When a pair made of a P atom occupying a Si lattice site and a Si vacancy in zinc-blende silicon carbide (3C polytype, charge 0, spin 3/2, about Cs symmetry, nucleus: Si with 4 C at 1.84 to 1.90 Å, 3.72 Å from the atom with the most spin, mean of 2 alike) is calculated with HSE06 hybrid DFT (remark: the isotropic part lacks core polarization), the principal ²⁹Si hyperfine value (smallest in size) is 9.25 MHz, the principal ²⁹Si hyperfine value (middle in size) is 9.55 MHz and the principal ²⁹Si hyperfine value (largest in size) is 9.91 MHz.
When a pair made of substitutional Au and substitutional Ga in diamond cubic silicon [Fd-3m] (charge +1, spin 1/2, about Cs symmetry, nucleus: Si with 3 Si at 2.34 to 2.36 Å and 1 Au at 2.42 Å, with the most spin) is calculated with HSE06 hybrid DFT (remark: the isotropic part lacks core polarization), the principal ²⁹Si hyperfine value (smallest in size) is -36.3 MHz, the principal ²⁹Si hyperfine value (middle in size) is -37.3 MHz and the principal ²⁹Si hyperfine value (largest in size) is -125 MHz.
We ran HSE06 hybrid DFT on a Ni atom occupying a Hf lattice site in zircon-type hafnium silicate (charge -1, spin 3/2, about Cs symmetry, nucleus: Si with 4 O at 1.62 Å, 2.82 Å from the atom with the most spin) (remark: the isotropic part lacks core polarization) and found that its principal ²⁹Si hyperfine value (smallest in size) is 4.54 MHz, its principal ²⁹Si hyperfine value (middle in size) is 5.25 MHz and its principal ²⁹Si hyperfine value (largest in size) is 6.49 MHz.
When a pair made of a Sn atom occupying a Si lattice site and the Na interstitial in low quartz (silica) (charge 0, spin 1/2, about C1 symmetry, nucleus: Si with 4 O at 1.60 to 1.63 Å, 3.11 Å from the atom with the most spin) is calculated with HSE06 hybrid DFT (remark: the isotropic part lacks core polarization), the principal ²⁹Si hyperfine value (smallest in size) is 7.02 MHz, the principal ²⁹Si hyperfine value (middle in size) is 8.23 MHz and the principal ²⁹Si hyperfine value (largest in size) is 8.94 MHz.